{"compound": "AlSbGa₂Se₄Te₂", "space_group": "R3m, no. 160", "system": "SL with (m, n) = (1, 1)", "method": "vdW-DF-cx", "remark": "doubtful: the gap is so narrow that the bands may be crossed or inverted", "theoretical electronic band gap [eV]": 0.02}
{"compound": "Ta₂Pd", "space_group": "I4/mcm, no. 140", "method": "TM", "theoretical electronic band gap [eV]": 0.00}
{"compound": "Ta₂Nb₂C₃", "space_group": "R3m, no. 160", "system": "SL with (m, n) = (4, 4)", "method": "GGA-PBEsol", "theoretical electronic band gap [eV]": 0.00}
{"compound": "VCrW₆", "space_group": "Pmmn, no. 59", "system": "SL with (m, n) = (2, 2)", "method": "GGA-PBEsol", "theoretical electronic band gap [eV]": 0.00}